Task: estimate the PET-OMat-S (machine-learned potential) result for Ru3NiRh2Al6 [Cmmm].
Answer: formation energy per atom -0.82 eV atom⁻¹

Q: What does PET-OMat-S+D3(BJ) (machine-learned potential) give for ordered WS1.5Te0.5 [Pmc21, orthorhombic] (-1.2% axial strain in the [100] direction)?
A: The volume per atom is 19.3 Å³/atom.

Task: estimate the PBEsol result for LiHgSnSb2 [P-4m2].
Answer: D(E) averaged from about 0.2 eV below to about 0.2 eV above EF 0.300 states/eV per atom

Q: What does r2SCAN give for Co3 Fe1 Mn1 Ni3 [P-4m2, tetragonal] (biaxially strained by -1% in the (001) plane)?
A: The magnetic moment per atom is 1.74 μB per atom.

Task: estimate the optB86b-vdW result for Ge2 Pb1 Si1 [P3m1, trigonal] (remark: doubtful: it includes the strain energy of another functional's geometry).
Answer: formation energy per atom 0.28 eV atom⁻¹

Q: What does rigid-ion Morse (force field) give for ordered Ge0.25Si0.75O2 [C2/m, monoclinic]?
A: The volume per atom is 8.6 Å³/atom.

Q: What does PBEsol give for ordered Sn0.2Si0.8C [Imm2, orthorhombic] (under 4 GPa pressure)?
A: The volume per atom is 11.1 Å³/atom.

Task: estimate the PBEsol result for ordered Mg0.75Hg0.25S0.25Te0.75 [Pmm2, orthorhombic].
Answer: formation energy per atom -0.71 eV atom⁻¹